ordered Na0.125Li0.875 (#229)
functional: PET-OMat-S (machine-learned potential)
energy of mixing from Na and Li in the Im-3m structure: 26.19 meV/atom
Poisson's ratio (Hill average): 0.347